Crystal	System	Theory	Remark	Result
amorphous InGaZnO4	O atom (bonded to 3 Ga; 3.83 Å from the defect) at an O vacancy (charge +2; the missing O was bonded to 1 In and 2 Ga; nearest metals Ga at 1.9 Å, Ga at 2.2 Å, In at 2.3 Å, Zn at 2.8 Å and Zn at 2.9 Å)	r2SCAN meta-GGA	not checked against measurements; a learned potential made the glass; without the cell's charged background, about 0.2 eV higher per unit of positive charge; with the core hole its sign may differ	O 1s binding energy shift without final-state effects, relative to the O average in the defect-free film -0.10 eV; O 1s BE shift (initial state only, same atom, defective minus pristine) -0.18 eV
the gas-phase dissociative electron attachment e⁻ + Ge(SiCl3)Cl3 → GeCl3⁻ + SiCl3	-	B2GP-PLYP-D3(BJ)//ωB97X-D3(BJ)	not checked against measurements	thermochemical threshold at 0 K -0.82 eV